DFT results

CoVSe$_{4}$ (Cmmm) / LDA / electronic density of states near the Fermi level (within about 0.2 eV) 0.793 states/eV per atom
Pt$_{6}$CuAl (P4/mmm) / r²SCAN / electronic density of states near the Fermi level (within about 0.2 eV) 0.860 states/eV per atom
CoPtAl2 (P4/mmm), on the lattice of CoNiAl2 / PBE / electronic density of states near the Fermi level (within about 0.2 eV) 0.372 states/eV per atom / average Fermi velocity 5.765 10⁵ m/s / spin polarization P close to the Fermi level 11.84 % / maximum local spin moment 0.702 Bohr magnetons
TiWAgCu$_{2}$ (I4mm) / r²SCAN / electronic density of states near the Fermi level (within about 0.2 eV) 0.834 states/eV per atom
Be$_{3}$AlPBi$_{2}$ (P-6m2), under 2 GPa pressure / WC / electronic density of states near the Fermi level (within about 0.2 eV) 0.236 states/eV per atom
ZrTe2 (P-3m1), +0.5% biaxial strain in the (0001) plane / LDA / electronic density of states near the Fermi level (within about 0.2 eV) 0.338 states/eV per atom / average Fermi velocity 5.324 10⁵ m/s / E(ε) − E(0) 0.394 meV atom⁻¹ / average in-plane stress (σ$_{xx}$ + σ$_{yy}$)/2 (tensile > 0) 0.455 GPa
IrCoNi2Si4 (Pm), +2.4% biaxial strain in the (001) plane / WC / electronic density of states near the Fermi level (within about 0.2 eV) 0.348 states/eV per atom
TiTaCN (R3m), under 4 GPa pressure / PBEsol / electronic density of states near the Fermi level (within about 0.2 eV) 0.310 states/eV per atom / average Fermi velocity 7.204 10⁵ m/s
Li$_{2}$Cl$_{3}$ (R-3c) / PBE / electronic density of states near the Fermi level (within about 0.2 eV) 1.104 states/eV per atom
CdGe$_{2}$SiTe$_{5}$ (P3m1), biaxially strained by -2.4% in the (0001) plane / rev-vdW-DF2 / electronic density of states near the Fermi level (within about 0.2 eV) 0.543 states/eV per atom / average in-plane stress (σ$_{xx}$ + σ$_{yy}$)/2 (tensile > 0) -1.136 GPa
L12 Fe3Pt (Pm-3m) / revPBE / electronic density of states near the Fermi level (within about 0.2 eV) 1.124 states/eV per atom / average Fermi velocity 3.036 10⁵ m/s / spin polarization P close to the Fermi level -69.57 % / maximum local spin moment 2.781 Bohr magnetons [measured: ordered moment 2.7 μB (ordered fcc, for Fe)]
hexagonal close-packed Al / LDA (VWN) / electronic density of states near the Fermi level (within about 0.2 eV) 0.418 states/eV per atom / average Fermi velocity 14.74 10⁵ m/s
MoVTe$_{4}$ (P-6m2) / LDA / electronic density of states near the Fermi level (within about 0.2 eV) 0.394 states/eV per atom / spin polarization P close to the Fermi level -17.44 % / maximum local spin moment 0.720 Bohr magnetons
Cd2SeTe (R-3m), +3% shear strain between [1-100] and [0001] / r²SCAN / electronic density of states near the Fermi level (within about 0.2 eV) 0.224 states/eV per atom / average Fermi velocity 4.134 10⁵ m/s / E(ε) − E(0) 2.225 meV atom⁻¹ / shear stress component 0.930 GPa
HfN (P6$_{3}$/mmc), under uniaxial strain of +2.4% in the [0001] direction / r²SCAN / electronic density of states near the Fermi level (within about 0.2 eV) 0.275 states/eV per atom / E(ε) − E(0) 10.97 meV atom⁻¹ / uniaxial stress (tension positive) 12.62 GPa
antiperovskite MgCNi$_{3}$ / r²SCAN / electronic density of states near the Fermi level (within about 0.2 eV) 0.843 states/eV per atom
AlB$_{3}$N$_{3}$As (Pmm2) / PBE+D3(BJ) (remark: doubtful) / electronic density of states near the Fermi level (within about 0.2 eV) 0.106 states/eV per atom
CoPt$_{2}$NiSi$_{2}$ (R3m), under 5 GPa pressure / PBEsol / electronic density of states near the Fermi level (within about 0.2 eV) 0.319 states/eV per atom
CrMoN$_{2}$ (Pmm2), biaxially strained by -1.5% in the (001) plane / vdW-DF-cx / electronic density of states near the Fermi level (within about 0.2 eV) 0.599 states/eV per atom / average Fermi velocity 3.628 10⁵ m/s / E(ε) − E(0) 10.88 meV atom⁻¹ / average in-plane stress (σ$_{xx}$ + σ$_{yy}$)/2 (tensile > 0) -13.14 GPa
Fe3CoPtNi (P3m1), -2.25% biaxial strain in the (0001) plane / PBE / electronic density of states near the Fermi level (within about 0.2 eV) 0.901 states/eV per atom / spin polarization P close to the Fermi level -21.59 % / maximum local spin moment 2.611 Bohr magnetons
D022-TiGa$_{3}$, biaxially strained by -0.8% in the (100) plane / PBE / electronic density of states near the Fermi level (within about 0.2 eV) 0.358 states/eV per atom / average Fermi velocity 5.488 10⁵ m/s / E(ε) − E(0) 1.288 meV atom⁻¹ / average in-plane stress (σ$_{xx}$ + σ$_{yy}$)/2 (tensile > 0) -1.505 GPa
Sn$_{3}$CGe$_{2}$ (I-4m2) / vdW-DF-cx / electronic density of states near the Fermi level (within about 0.2 eV) 0.159 states/eV per atom
NiAsTe (Immm) / PBE / electronic density of states near the Fermi level (within about 0.2 eV) 0.596 states/eV per atom
VZn$_{3}$ (Pm-3m), biaxially strained by -3% in the (001) plane / PBE / electronic density of states near the Fermi level (within about 0.2 eV) 0.492 states/eV per atom / average Fermi velocity 3.552 10⁵ m/s / E(ε) − E(0) 16.33 meV atom⁻¹ / average in-plane stress (σ$_{xx}$ + σ$_{yy}$)/2 (tensile > 0) -6.798 GPa
Ta$_{2}$NbW$_{2}$C$_{5}$ (C2/m) / r²SCAN / electronic density of states near the Fermi level (within about 0.2 eV) 0.389 states/eV per atom
CoAs2 (Pnnm) / PBEsol / electronic density of states near the Fermi level (within about 0.2 eV) 0.315 states/eV per atom / structural energy difference relative to the P21/c form 24.30 meV atom⁻¹
Ti4CN3 (Cmmm), +0.8% biaxial strain in the (010) plane / PBEsol / electronic density of states near the Fermi level (within about 0.2 eV) 0.362 states/eV per atom / E(ε) − E(0) 2.465 meV atom⁻¹ / average in-plane stress (σ$_{xx}$ + σ$_{yy}$)/2 (tensile > 0) 5.313 GPa
NbTi$_{2}$Si$_{6}$ (C222), under uniaxial strain of -0.75% in the [010] direction / PBEsol / electronic density of states near the Fermi level (within about 0.2 eV) 0.306 states/eV per atom
CdPtInPb (F-43m) / PBE+SOC / electronic density of states near the Fermi level (within about 0.2 eV) 0.541 states/eV per atom / average Fermi velocity 8.309 10⁵ m/s
RuNi (P4/mmm), sheared by +4.5% between the [001] and [100] axes / r²SCAN / electronic density of states near the Fermi level (within about 0.2 eV) 1.223 states/eV per atom / average Fermi velocity 4.070 10⁵ m/s / E(ε) − E(0) 14.45 meV atom⁻¹ / shear stress component 8.549 GPa
Mo$_{3}$Ga (Pm-3n), same cell size and shape as Cr$_{3}$Ga / r²SCAN / electronic density of states near the Fermi level (within about 0.2 eV) 0.264 states/eV per atom
Ba$_{2}$CuMoSe$_{6}$ (I4/m) / PBEsol (remark: doubtful: the average over energy may be far from the value at the Fermi level itself, and can even change the other way) / electronic density of states near the Fermi level (within about 0.2 eV) 0.467 states/eV per atom